DFT results

LAK on r²SCAN geometries run on InGaZnO4 (amorphous, low density, 4.75 g/cm³), O atom (of a hydroxyl; neighbours Ga at 1.85 Å (which has 4 O), In at 2.40 Å (5 O), In at 2.46 Å (5 O); H at 1.009 Å; 1.01 Å from the defect) at interstitial H (charge -1; as a hydroxyl; nearest metals Ga at 2.4 Å, Zn at 2.5 Å, In at 2.5 Å, Zn at 3.0 Å and In at 3.0 Å) (remark: such values missed their lab check; a learned potential made the glass; it may ionize in a larger cell; metals trap two of the electrons, and in HSE06 such forms are almost never as stable as charge +1) finished: ¹⁷O quadrupolar coupling constant C_Q = 5.29 MHz, asymmetry parameter of the nuclear quadrupole interaction = 0.76
r²SCAN on HSE06 geometries run on alpha-quartz SiO2 (P3_221, no. 154), O-site N, charge +1, spin 1, about C1 symmetry, nucleus: Si with 3 O at 1.58 to 1.59 Å and 1 N at 1.81 Å, 1.81 Å from the atom with the most spin (remark: HSE06, which gave the structure, may spread the hole too far; the isotropic part lacks core polarization) finished: ²⁹Si isotropic hyperfine coupling constant = 24.6 MHz, ²⁹Si anisotropic hyperfine parameter b (with A∥ = a + 2b) = -0.18 MHz
r²SCAN on r²SCAN+rVV10 geometries run on 2H-phase MoS2 (P63/mmc) with 1% P-for-S substitution (dopant concentration 3.7×10²⁰ cm⁻³), periodically doped bulk layered solid, neutral dopants, cell held at the pristine r2SCAN+rVV10 size and shape, no spin-orbit interaction (remark: not checked against measurements) finished: number of delocalised holes introduced per dopant = 1
a collision-limit estimate on CCSD(T)//PBE0-D3(BJ) run on gas-phase reaction B2H6 → 2 BH3 (remark: not checked against measurements) finished: upper-limit estimate of log10(k_∞ / s⁻¹) at T = 200 °C = -0.3, upper-limit estimate of log10(k_∞ / s⁻¹) at T = 300 °C = 2.8, upper-limit estimate of log10(k_∞ / s⁻¹) at T = 400 °C = 4.9
r²SCAN+rVV10 run on OH-terminated m-HfO2(-111) (terminal OH: 2.3 nm⁻², bridging OH: 2.3 nm⁻²), C atom (in C4H10Al; bonded to 2 H, C and Al; C-C 1.53 Å, C-Al 2.01 Å) of the adsorbed product of the step O-H* + AlEt3 → O-AlEt2* + C2H6, adsorbate coverage of 0.76 per nm² (remark: the product may have lower forms) finished: C-H bond length (min) = 1.10 Å, length of the longest carbon–hydrogen bond = 1.11 Å, height along the surface normal, measured from the adsorbate-free slab's topmost heavy atom = 1.3 Å
ωB97M-V//ωB97X-D3(BJ) run on gaseous Fe(C2Me2)(CO)2, name: (2-butyne)dicarbonyliron (remark: not checked against measurements; spin-contaminated) finished: EA_ad = 1.30 eV
r²SCAN-D4/SMD//B3LYP-D4 run on solution-phase reaction CH3C(O)OOH + SiH(SiH3)2(OSiH3) → CH3COOH + SiH(SiH3)(OSiH3)2 (solvent: water), non-ionized species at 1 mol·L⁻¹ in pure water, solvent not modeled explicitly (remark: checked against only a few measurements) finished: reaction Gibbs energy Δ_rG at 25 °C = -509.1 kJ mol⁻¹
r²SCAN+rVV10 run on clean Ru(0001), reaction iPrOH → OiPr* + H* (by O-H scission; iPrOH = isopropanol), surface cell area 1.01 nm² (remark: not checked against measurements) finished: final-state energy with products adsorbed, relative to reactants at infinite separation = -1.96 eV
r²SCAN+rVV10//rev-vdW-DF2 run on scission of surface-bound W(CH2)(CH3) into surface-bound W(CH3) and CH2 on W(110) (remark: this method puts whole depositions too far uphill) finished: energy change of the surface reaction, each species adsorbed on its own = 0.03 eV
RPBE//rev-vdW-DF2 run on SiH3Br* → SiH2Br* + H* on Si-terminated TiSi(210) (b < c < a) (remark: it probably has a faster way to split) finished: E_a from the adsorbed reactant = 0.18 eV, transition-state energy referenced to the vapour-phase reactant = -0.45 eV
r2SCAN run on polar orthorhombic (Pca21) Hf0.5Zr0.5O2 with Sc on 6.25% of the cation sites and compensating vacancies on 1.56% of the O sites, (111) film at -3% biaxial strain, one quasi-random Hf15Zr15Sc2O63 cell (remark: not checked against measurements) finished: cell parameter a = 5.183 Å, b-axis lattice parameter = 4.999 Å, unit-cell dimension along the c axis = 5.053 Å
r²SCAN + T-matrix and Boltzmann transport run on Al1 N1, Al-site Be, charge state -1, free-carrier scattering neglected, defect concentration 1 × 10²⁰ cm⁻³, directionally averaged (remark: this method missed its lab check on dopants that give free carriers; the defect's scattering is probably a little low) finished: lattice contribution to thermal conductivity at room temperature including boundary scattering with L_b = 20 nm = 31.9 W/m-K, lattice contribution to thermal conductivity at room temperature including boundary scattering with L_b = 100 nm = 78.6 W/m-K, lattice contribution to thermal conductivity at room temperature including boundary scattering with L_b = 1000 nm = 164 W/m-K
rev-vdW-DF2//r²SCAN+rVV10 run on (2×1)-O/Mo(110) with 1/2 ML of O at 3-fold sites, reaction Ru(dmbd)(CO)3 → Ru(dmbd)(CO)2* + CO* (Ru(dmbd)(CO)3 = tricarbonyl(2,3-dimethylbutadiene)ruthenium), surface cell area 1.12 nm² (remark: r2SCAN+rVV10 missed its lab check on barriers; includes a rearrangement of the surface) finished: reaction barrier from the adsorbed state = 0.23 eV
rev-vdW-DF2 run on Mg3/H-Si(111), with one H on every top Si atom, most stable cluster geometry obtained, surface reaction not included (remark: the same calculation in r2SCAN+rVV10 missed its lab check) finished: cluster binding energy per atom vs. separated adatoms on the surface (positive = bound) = 0.16 eV, binding energy of one atom to the rest of the adsorbed cluster, relative to an isolated adatom (positive if bound) = 0.38 eV, energy per atom relative to the bulk metal = 1.07 eV, cohesive energy per atom of the adsorbed cluster, including its bonding to the surface, vs. free atoms (positive = bound) = 0.31 eV
HSE06 on r²SCAN geometries run on amorphous In-Ga-Zn oxide (In:Ga:Zn = 3:1:2), O atom (bonded to 2 In and 1 Zn; 3.48 Å from the defect) at an O vacancy (charge 0; the missing O was bonded to 1 In and 3 Zn; nearest metals In at 1.7 Å, Zn at 2.0 Å, Zn at 2.3 Å, Zn at 2.5 Å and Zn at 3.4 Å) (remark: such values missed their lab check; a learned potential made the glass; it may ionize in a larger cell) finished: ¹⁷O quadrupolar coupling constant C_Q = 5.88 MHz
HSE06 on r²SCAN geometries run on amorphous In-Ga-Zn oxide (In:Ga:Zn = 2:1:1), In atom (bonded to 5 O; 3.55 Å from the defect) at an O vacancy holding one H (charge -1; as H on metal; the missing O was bonded to 3 In and 1 Zn; nearest metals Ga at 1.6 Å, In at 1.7 Å, In at 2.4 Å, Zn at 3.0 Å and In at 3.6 Å) (remark: such values missed their lab check, which had only other elements; a learned potential made the glass; metals trap two of the electrons, and in HSE06 such forms are almost never as stable as charge +1) finished: ¹¹⁵In nuclear quadrupole coupling constant (C_Q) = -143 MHz
scalar-relativistic r²SCAN run on an isolated pair of neutral H and In atoms, lowest electronic state found, the interaction energy over the bare nuclei's repulsion (remark: not checked against measurements) finished: screening function at an interatomic distance of 1.2 Å = 0.00298, screening function at an interatomic distance of 1.3 Å = -5.62e-05, screening function at an interatomic distance of 1.4 Å = -0.00236
CCSD(T)//PBE0-D3(BJ) run on gas-phase reaction Rh(MeCp)(chd) + NH3 → Rh(NH2)(chd) + MeCpH, chd: 1,3-cyclohexadiene (remark: not checked against measurements) finished: ΔH_298K for the reaction = 209.3 kJ mol⁻¹
LAK on r²SCAN geometries run on non-crystalline In–Ga–Zn oxide with [In]:[Ga]:[Zn] = 4:1:1, In atom (neighbours O at 2.04, 2.05, 2.05 and 2.09 Å; nearest metal Zn at 3.24 Å; 4.51 Å from the defect) at an O vacancy (charge +1; the missing O was bonded to 1 In, 1 Ga and 2 Zn; nearest metals Ga at 1.7 Å, Zn at 2.3 Å, In at 2.4 Å, Zn at 2.5 Å and Zn at 3.3 Å) (remark: a learned potential made the glass; it may ionize in a larger cell; this form is never the stable one in HSE06) finished: s contribution to the local spin moment in the PAW sphere = 0.001 electrons, l = 1 projected spin population in the atom's PAW augmentation sphere = 0.001 electrons, n_d↑ − n_d↓ in the atom's PAW sphere = 0.000 electrons
r2SCAN run on silicon-doped o-HfO2 (Pbcn), dopant content 6.25% of cation sites, epitaxial constraint: polar phase (001), biaxial strain +3%, orientation of lowest energy for this phase, 1 SQS, Hf30Si2O64 (remark: not checked against measurements) finished: energy relative to the monoclinic film = 47.6 meV per formula unit
CCSD(T)//ωB97X-D3(BJ) run on gas-phase dissociative electron attachment e⁻ + Si(O)Me2 → Si(O)Me + CH3⁻ (remark: not checked against measurements) finished: thermodynamic threshold energy at 0 K = 3.56 eV
r²SCAN+rVV10 run on vacancy-compensated Y-doped HfO2 (monoclinic, P21/c) with 18.8% Y on cation sites and 4.69% vacancies on O sites, zero stress, one Hf26Y6O61 special quasirandom structure (SQS) (remark: not checked against measurements) finished: Hill average of the bulk modulus, K_H = 185 GPa, shear modulus (Voigt–Reuss–Hill average) = 89 GPa
transition-state theory on optB88-vdW//r²SCAN+rVV10 run on NH2/NH-terminated amorphous Si3N4 (4.3 NH2/nm², 4.3 NH/nm²), (2,4-dimethylpentadienyl)(ethylcyclopentadienyl)ruthenium adsorbed on a full inhibitor layer of acetic acid (bound by AcOH + NH2* → C2H3O2* + NH3; 4.3 per nm²), 1.16 nm² supercell, gas pressure 10 Pa (remark: not checked against measurements; one patch of a glass that a learned potential made; the slab has a lower form; with estimated vibrations) finished: lg θ_eq for molecular adsorption at 250 °C, with no reactions considered = -4.3
r2SCAN run on O-deficient monoclinic Hf0.25Zr0.75O2 (P21/c) with 4.69% of O sites vacant and uncompensated, zero stress, one Zr24Hf8O61 special quasirandom structure (SQS) (remark: not checked against measurements) finished: total energy relative to the ferroelectric orthorhombic phase (Pca21) = -43.2 meV per formula unit
DD-RSH-CAM run on O1 Zn1, Zn-site Cr (remark: a further charge may be stable; this method missed its lab check) finished: most positive stable charge = 3 e, lowest charge state that is stable = 0.00 e
binary-encounter-Bethe (BEB) theory on Hartree-Fock orbitals with an ωB97M-V threshold run on gaseous SnMe3(NEt2), name: (diethylamido)trimethyltin (remark: not checked against measurements) finished: total electron-impact ionization cross section at 50 eV = 24.5 Å², total electron-impact ionization cross section at 70 eV = 25.8 Å², total electron-impact ionization cross section at 100 eV = 25.0 Å², total electron-impact ionization cross section at 200 eV = 19.6 Å², total electron-impact ionization cross section at 500 eV = 11.3 Å², total electron-impact ionization cross section at 1000 eV = 6.83 Å²
B3LYP-D4/C-PCM with 12 explicit outer waters run on Y(C2H3O2)(H2O)6²⁺ (aq), dodecahedral, singlet, ligand bound by 2 carboxyl O; ligand, in any protonation state: acetate finished: mean Y–O_carboxyl distance = 2.424 Å, mean Y–O(aqua) distance = 2.403 Å, number of solute–outer water hydrogen bonds with the solute as donor = 11, number of hydrogen bonds accepted from outer-sphere water molecules = 3
PBEsol run on polar orthorhombic (Pca21) ZrO2 with In on 6.25% of the cation sites and compensating vacancies on 1.56% of the O sites, stress-free, single Zr30In2O63 special quasirandom structure, collective polarization reversal through the nonpolar tetragonal intermediate (remark: the same calculation in r2SCAN+rVV10 missed its lab check; real films switch at far lower fields) finished: ideal coercive field from the steepest point of the switching energy profile, forward = 8.0 MV/cm, backward-switching intrinsic E_c, from the steepest gradient of the energy–polarization path = 8.6 MV/cm
RPBE//rev-vdW-DF2 run on loss of one H atom from adsorbed CH3CH2CH3 to the N/Ti-terminated TiN(100) surface, leaving CH3CHCH3* and H* (remark: the reactant is unbound in this method, so this means little) finished: E_a from the adsorbed reactant = 1.78 eV
r²SCAN+rVV10 run on one Ti atom adsorbed on free-standing monolayer h-BN with a six-atom (one-ring) hole whose 6 rim atoms are each capped by one H, at the saddle point for penetration through the sheet (remark: an electronic state is unsure) finished: distance of closest approach between Ti and N atoms = 2.45 Å, energy penalty for distorting the sheet = 2.41 eV
rev-vdW-DF2 run on reaction Ir(C2H4)2(Cp)* + H* → Ir(C2H4)2* + CpH* on Al/Ir-terminated IrAl(110) (remark: this method missed its lab check; DFT didn't follow the whole path) finished: E_a relative to separately adsorbed reactants = 0.99 eV
r²SCAN+rVV10 run on Pca2₁ ZrO2 with 6.25% Ce on the cation sites, -1% biaxially strained (001) film, disorder represented by a single Zr30Ce2O64 SQS, concerted polarization flip, polar and spacer layers exchanging roles finished: V/N_cation at the transition state = 33.96 Å3, computed band-gap energy (at the transition state) = 2.62 eV